{"compound": "AgCs3F4", "space_group": "Immm, orthorhombic", "method": "vdW-DF3-opt2", "formation energy per atom [eV atom⁻¹]": -2.38}
{"compound": "LiAg4Br5", "space_group": "I4/m", "method": "MS-B86bl", "remark": "doubtful: it includes the strain energy of another functional's geometry", "formation energy per atom [eV atom⁻¹]": -0.47}
{"compound": "L12 Cu3Pd", "space_group": "Pm-3m, cubic", "method": "HSE06", "remark": "doubtful: it includes the strain energy of another functional's geometry", "formation energy per atom [eV atom⁻¹]": -0.16}
{"compound": "Bi3SbS4O4", "space_group": "Amm2", "method": "PBEsol", "formation energy per atom [eV atom⁻¹]": -0.84}
{"compound": "PbSrF6", "space_group": "R-3, rhombohedral", "method": "PBEsol", "formation energy per atom [eV atom⁻¹]": -2.67}
{"compound": "MgPtO3", "space_group": "Cmcm", "method": "PBEsol", "formation energy per atom [eV atom⁻¹]": -1.41}
{"compound": "TaIrCu2", "space_group": "I4/mmm", "method": "vdW-DF", "formation energy per atom [eV atom⁻¹]": -0.16}
{"compound": "Pt3Ru6Nb2Ta", "space_group": "C2/m, monoclinic", "method": "PBEsol", "formation energy per atom [eV atom⁻¹]": -0.43}
{"compound": "PrPdSn", "space_group": "P-62m", "method": "r2SCAN", "formation energy per atom [eV atom⁻¹]": -1.03}
{"compound": "CuLiH", "space_group": "P4/mmm, tetragonal", "method": "r2SCAN+SOC", "formation energy per atom [eV atom⁻¹]": 0.06}
{"compound": "Ba4O3", "space_group": "P-43m", "method": "MACE-MPA-0 (machine-learned potential)", "formation energy per atom [eV atom⁻¹]": -2.14}
{"compound": "Ga5ZnNb2", "space_group": "Cmmm, orthorhombic", "method": "PBEsol", "formation energy per atom [eV atom⁻¹]": -0.33}
{"compound": "ZnAgRhY", "space_group": "F-43m, cubic", "method": "PBEsol", "formation energy per atom [eV atom⁻¹]": -0.36}
{"compound": "AgPtNaGe2", "space_group": "I-4m2, tetragonal", "method": "PBEsol", "formation energy per atom [eV atom⁻¹]": -0.21}
{"compound": "Sn2CuCo", "space_group": "I-4m2, tetragonal", "method": "PBEsol", "formation energy per atom [eV atom⁻¹]": 0.25}
{"compound": "SrCs2F4", "space_group": "I4/mmm, tetragonal", "method": "rev-vdW-DF2", "remark": "doubtful: it includes the strain energy of another functional's geometry", "formation energy per atom [eV atom⁻¹]": -3.34}